DFT results

LDA (VWN) predicts that STeW [No. 164] has a calculated E_g (direct) of 1.466 eV.
PBEsol predicts that Li2ZnScInSe4S [Cm] has a bulk modulus of 39 GPa.
PBEsol predicts that Cd₃SSeTe [No. 8] has a calculated energy band gap of 0.43 eV.
EV93 predicts that copper(I) tetracyanoborate (CuBC₄N₄) [No. 215] (-3% [001] uniaxial strain) has a ⟨ε_∞⟩ of 3.181, a polarization-averaged long-wavelength refractive index of 1.784 and a birefringence (n_e − n_o) of -0.034.
HSE06 predicts that LaYCN2O2 [P3m1] has a V/N of 15.2 Å³/atom.
r²SCAN+D3(BJ) predicts that Cs₃Nb₂O₈Y [No. 164] has a highest zone-center phonon frequency of the computed cell of 882.6 1/cm.
PET-MAD-S 1.6 (machine-learned potential) gives BrHIn [No. 71] a heat of formation of -0.52 eV/atom.
PBEsol predicts that Au₂K₃P₂Rb [No. 6] (remark: doubtful) has a hole effective mass m_h* harmonically averaged over directions of 1.431 m₀.
HSE06 gives Cs2KRbAu2P2 [Pm] (at 4 GPa) a calculated E_g (direct) of 1.318 eV.
PET-OMAD-S (machine-learned potential) predicts that Sr2FeH6 [Fm-3m] (remark: without LO-TO splitting) has a highest optical phonon frequency at Γ of 1658 1/cm.
BEEF-vdW predicts that chlorine (Cl) [No. 14] (under 1.5 GPa pressure) (remark: doubtful: it relaxed to a cell whose proportions differ from the given one's by over 8%) has a softest optical mode frequency at q = 0 (negative if unstable) of 61.87 1/cm.
PBEsol gives Al₂CuPt [No. 47] a calculated energy band gap of 0.00 eV.
MS0 predicts that AgAuO₄Sr₂ [No. 12] has a V/N of 15.9 Å³/atom.
LDA predicts that CV₆Zn₂ [No. 139] has a V/N of 12.0 Å³/atom.
AM05 gives ordered ZnS₀.₈Te₀.₂ [No. 82] a calculated energy band gap of 1.85 eV.
PBEsol+D3(BJ) predicts that AlInLi₂SSe₃ [No. 8] (remark: doubtful: it includes the strain energy of another functional's geometry) has a mixing enthalpy with respect to I-42m Li₂InAlSe₄ and I-42m Li₂InAlS₄ of 1.470 meV per atom.
HISS predicts that MoN₄Nb₂Ti [No. 25] has a V/N of 9.9 Å³/atom.
GAM predicts that Al₃In₃P₂Sb₄ [No. 156] (under 6 GPa pressure) has a V/N of 27.4 Å³/atom.
PBEsol predicts that IrMoTi₂ [No. 225] has a single-crystal elastic constant C44 of 86.02 GPa, a ν_VRH of 0.311, a longitudinal acoustic velocity (polycrystalline average) of 5.746 km/s, a transverse elastic wave velocity in the polycrystal of 3.006 km/s and a θ_D^el of 408.7 K.
TM predicts that Ru₅W [No. 189] has a density of states N(E) averaged over approximately E_F ± 0.2 eV of 0.770 states/eV per atom.
AM05 gives Ca₂In [No. 139] a density of states N(E) averaged over approximately E_F ± 0.2 eV of 0.686 states/eV per atom and a mean Fermi velocity ⟨v_F⟩ of 5.574 10⁵ m/s.
rVV10 gives TeSe7O18 [R3] a highest zone-center phonon frequency of the computed cell of 780.9 1/cm and a mixing enthalpy with respect to R-3 Te₄O₉ and R-3 Se₄O₉ of -34.79 meV per atom.
PBEsol predicts that CaTiTeO6 [P312] has a hole effective mass m_h* harmonically averaged over directions of 5.505 m₀, a Hill shear modulus of 50.03 GPa, an E_VRH of 129.7 GPa, a single-crystal elastic constant C11 of 238.5 GPa and a single-crystal elastic constant C12 of 118.2 GPa.
HSE06 predicts that AgMo₂Rh [No. 47] has a V/N of 15.1 Å³/atom.